DFT results

Q: What does PBEsol give for BaAg2TiSe4 in I222 (-2% biaxial strain in the (010) plane) (remark: doubtful: the gap is so narrow that the bands may be crossed or inverted)?
A: The computed minimum direct band gap is 0.039 eV.

Q: What does PBE+D3(BJ) give for LiAsNF in R3m?
A: The a-axis length is 2.990 Å, the unit-cell parameter c is 18.83 Å, the mass density is 3.926 g/cm3 and the mean NN distance is 1.890 Å.